First-principles data

According to HSE06, vacant O site near the boundary between non-crystalline Al2O3 and non-crystalline InGaZn4O7 (3.0 Å into the amorphous Al2O3 from interface 2, at a site bonded to 3 Al) (remark: one site in one model; shallow levels aren't counted; includes a wider rearrangement of the stack; a lower structure may be missing) has a charge state stable throughout the band gap of amorphous InGaZn4O7 of 2 e.
At the HISS level, vacant O site near the boundary between non-crystalline HfO2 and non-crystalline InGaZn4O7 (0.1 Å into the amorphous InGaZn4O7 from interface 2) (remark: one site in one model; shallow levels aren't counted; a lower structure may be missing) shows a charge state stable throughout the band gap of amorphous InGaZn4O7 of 2 e.